Calculated properties

MS-PBEl gives Ge on the Al site in triclinic AlIn2Sb3 in P1 (substitution level 1/6) (remark: doubtful: it includes the strain energy of another functional's geometry) a substitution energy E_sub of 0.23 eV.

MACE-MPA-0+D3(BJ) (machine-learned potential) gives Ru on the Zr site in m-zirconium oxide (substitution level 1/8) a substitution energy E_sub of 8.64 eV.

DFT (PBEsol) predicts that Cd on the Ag site in triclinic AgCN4H4 in P-1 (substitution level 1/4) (remark: doubtful: it includes the strain energy of another functional's geometry) has a substitution energy E_sub of 0.36 eV.

HSE06 hybrid DFT predicts that Mg substituting for Ti (site 1 of 2) in Ti3Sn in I4/mmm (1 in 27) has a substitution energy E_sub of 0.16 eV.

DFT (PBEsol) predicts that Zn on the Co site in tetragonal Al2CoNi2Pt in P4mm (substitution level 1/4) has a substitution energy E_sub of -0.08 eV.

HSE06 hybrid DFT predicts that B on the O site (4-fold site) in orthorhombic lead tetroxide in Pbam (substitution level 1/16) has a substitution energy E_sub of 5.93 eV.

PET-OMat-S (machine-learned potential) predicts that Ga on the Al site in orthorhombic AlB4CrFe2 in Pmmm (substitution level 1/4) has a substitution energy E_sub of 0.82 eV.

r²SCAN+D4 predicts that As on the Te site in tetragonal HKRb2Te in P4/mmm (substitution level 1/8) has a substitution energy E_sub of 2.87 eV.

BEEF-vdW gives Hf on the Sc site in tetragonal CuGa2Sc in P4/mmm (substitution level 1/8) (remark: doubtful: it includes the strain energy of another functional's geometry) a substitution energy E_sub of 0.19 eV.

DFT (PBEsol) predicts that Hf on the Ti site in orthorhombic NTi2Zr in Cmmm (substitution level 1/18) has a substitution energy E_sub of 0.27 eV.

r²SCAN+SOC predicts that N substituting for P (next to 4 Ga) in InGa3P4 in Amm2 (1 in 16) (remark: doubtful: it includes the strain energy of another functional's geometry) has a substitution energy E_sub of 1.80 eV.

PBEsol+D3 predicts that As substituting for O in BaAlBO3F2 in P-62c (1 in 18) (remark: doubtful: it includes the strain energy of another functional's geometry) has a substitution energy E_sub of 8.81 eV.

HSE06+D3(BJ) gives N on the S site (site 6 of 6) in monoclinic HfS3SeTi in Cm (substitution level 1/18) (remark: doubtful: it includes the strain energy of another functional's geometry) a substitution energy E_sub of 1.72 eV.

DFT-LDA gives V substituting for Nb in Ti3NbN in R-3m (1 in 7) (remark: doubtful: it includes the strain energy of another functional's geometry) a substitution energy E_sub of 0.25 eV.

PET-OMAD-S (machine-learned potential) predicts that Ba substituting for Sr (18-fold site) in Sr3Ag9In2 in C2/m (1 in 6) has a substitution energy E_sub of -0.07 eV.

HSE06 hybrid DFT gives P on the Se site (site 3 of 5) in monoclinic Cd3Hg2Se5 in Cm (substitution level 1/15) (remark: doubtful: it includes the strain energy of another functional's geometry) a substitution energy E_sub of 2.44 eV.

r2SCAN meta-GGA gives Zn on the Al site in tetragonal Al2GaY in P4/mmm (substitution level 1/16) a substitution energy E_sub of 0.02 eV.

HSE06 hybrid DFT predicts that Zr on the Hf site in rhombohedral HfMg2O6Sn in R3 (substitution level 1/4) has a substitution energy E_sub of 0.19 eV.

AM05 gives Sn on the Ga site in chalcopyrite copper thiogallate (substitution level 1/8) (remark: doubtful: it includes the strain energy of another functional's geometry) a substitution energy E_sub of 1.80 eV.

PET-OMAD-S (machine-learned potential) gives As on the P site in trigonal Co2P2Ta in P-3m1 (substitution level 1/12) a substitution energy E_sub of 1.31 eV.

DFT-LDA predicts that Zn on the Mg site (next to 3 Se and 1 Te) in trigonal Cd4Mg2Se5Te in P3m1 (substitution level 1/8) (remark: doubtful: it includes the strain energy of another functional's geometry) has a substitution energy E_sub of 1.50 eV.

r2SCAN meta-GGA predicts that Fe on the Co site (site 2 of 4) in monoclinic Co7Mn3Pt2 in Pm (substitution level 1/14) (remark: doubtful: it includes the strain energy of another functional's geometry) has a substitution energy E_sub of 0.17 eV.

DFT (PBEsol) gives Ca on the La site in trigonal Ge2Ir2LaMg in P-3m1 (substitution level 1/6) a substitution energy E_sub of 0.82 eV.

r2SCAN meta-GGA predicts that Au on the Ta site in D022 tantalum trialuminide (substitution level 1/9) has a substitution energy E_sub of 1.82 eV.

HSE06 hybrid DFT predicts that Ga on the Zn site in tetragonal BaLa2O5Zn in I4/mcm (substitution level 1/4) (remark: doubtful: it includes the strain energy of another functional's geometry) has a substitution energy E_sub of 1.44 eV.

PET-OMat-S (machine-learned potential) gives Ca substituting for Mg (site 2 of 2) in Mg6CdZnO8 in Cmmm (1 in 12) a substitution energy E_sub of 0.13 eV.

DFT (PBEsol) predicts that P on the C site in cubic CN3Nb3Ti in Pm-3m (substitution level 1/4) has a substitution energy E_sub of 2.19 eV.

PET-OMat-S (machine-learned potential) gives Ga on the Cd site in orthorhombic potassium trichlorocadmate in Imma (substitution level 1/6) a substitution energy E_sub of 0.89 eV.

DFT-LDA gives Cd substituting for Sb (site 4 of 6) in BiInSb6Te12 in P1 (1 in 12) (remark: doubtful: it includes the strain energy of another functional's geometry) a substitution energy E_sub of -0.07 eV.

r2SCAN meta-GGA gives Ni substituting for Si in Sc5SiS4 in I4/m (1 in 4) a substitution energy E_sub of 1.04 eV.

r2SCAN meta-GGA predicts that Se on the Si site (site 2 of 2) in α-strontium metasilicate (substitution level 1/6) has a substitution energy E_sub of 8.54 eV.

MS-PBEl predicts that C on the Ge site in monoclinic GeSi7 in P2/c (substitution level 1/4) (remark: doubtful: it includes the strain energy of another functional's geometry) has a substitution energy E_sub of 1.20 eV.